First-principles data

r2SCAN+rVV10 gives a gain peak (mostly the O-H stretch of OH bonded to Al and Hf) in the infrared difference spectrum (after less before, reacting groups only, field normal to the surface, 20 cm-1 line width) of the step O-H* + HfCl4 → O-HfCl3* + HCl on a-Al2O3 (7.2 OH/nm²) (cell area 1.1 nm²) (remark: not checked against measurements; one small patch, and a learned potential made the glass; other bonds also changed, which the equation doesn't show; the product may have lower forms) an infrared intensity gained (per cell, as that of one line of the same height) of 31 km/mol.
HISS gives an N vacancy near the interface of SiO2 on polar GaN surfaces (0.7 Å into the GaN from interface 2, the N face, (000-1), of GaN against SiO2, at a site bonded to 3 Ga + 1 Si, Fermi level at the VBM of GaN, against N2 molecules) (remark: one site in one model; not checked against measurements) a formation energy (charge 0) of 4.82 eV and a formation energy (charge -1) of 8.12 eV.